Simulation summary

compound	space group	system	theory	result
2H-TaS2	P63/mmc	sheet, 3 layers	r2SCAN+D3(BJ)	density of states within about 0.2 eV of the Fermi level 0.760 states/eV per atom
HfNi	-	(001)-oriented film, about 10 Å thick	DFT (PBE)	density of states within about 0.2 eV of the Fermi level 0.804 states/eV per atom
hcp elemental ruthenium	-	(10-10)-oriented surface, 7.0 Å film	DFT (PBEsol)	density of states within about 0.2 eV of the Fermi level 1.376 states/eV per atom
nickel monoaluminide	P2_13	(001)-oriented surface, 9.3 Å film	DFT (PBE)	density of states within about 0.2 eV of the Fermi level 0.370 states/eV per atom
Ta2C	-	(10-10) film, about 8 Å thick, with V for the outermost Ta	DFT (PBE)	density of states within about 0.2 eV of the Fermi level 0.690 states/eV per atom; spin polarisation near the Fermi level 21.53 %; largest spin moment on one atom 1.278 μB
Pt2GeSi	Pmc2_1	(010)-oriented surface, 12.2 Å film	r2SCAN meta-GGA	density of states within about 0.2 eV of the Fermi level 0.410 states/eV per atom
TiCrO4	Cmmm	(100)-oriented surface, 12.7 Å film	DFT (PBEsol)	density of states within about 0.2 eV of the Fermi level 0.379 states/eV per atom; spin polarisation near the Fermi level 100 %; largest spin moment on one atom 1.588 μB
beta-Sn	I41/amd	(100) surface, 11.6 Å film	DFT-LDA	density of states within about 0.2 eV of the Fermi level 0.546 states/eV per atom
FeB-type HfSi	Pnma	(100) surface, 6.8 Å film	DFT (PBEsol)	density of states within about 0.2 eV of the Fermi level 0.469 states/eV per atom
orthorhombic palladium monosilicide	-	-	DFT (PBEsol)	density of states within about 0.2 eV of the Fermi level 0.287 states/eV per atom
Al	Fm-3m	(111) surface, 21.0 Å film	DFT (PBEsol)	density of states within about 0.2 eV of the Fermi level 0.383 states/eV per atom
TaGe2	P6222	(0001) surface, 11.2 Å film	MS2	density of states within about 0.2 eV of the Fermi level 0.699 states/eV per atom